Computed values

HSE06 on r2SCAN+rVV10 geometries run on a free-standing (100) film of 6 cation layers cut from polar orthorhombic (Pca21) ZrO2, polar axis c, with 4 H2O taken up on each face per 26 Å² cell (remark: the same calculation in r2SCAN+rVV10 missed its lab check) finished: surface energy per unit area (mean of both faces, relative to the crystal and free H2O at 0 K) = -0.68 J/m², energy of adsorption on the initially bare film, per H2O (negative when energetically favoured) = -0.826 eV
PBEsol on r2SCAN+rVV10 geometries run on free-standing (010) slab of antipolar orthorhombic (Pbca) HfO2 with 5 cation layers, orientation given in the axes of a 10.0 × 5.2 × 5.0 Å cell, both faces clean (remark: not checked against measurements) finished: surface energy per unit area (mean of both faces) = 1.82 J/m², energy difference E − E_m (m: bulk monoclinic P21/c phase) = 612.4 meV per cation, total energy of the corresponding bulk phase relative to the bulk m-phase (P21/c) = 42.3 meV per cation, abs. face-to-face vacuum-level offset = 0.00 eV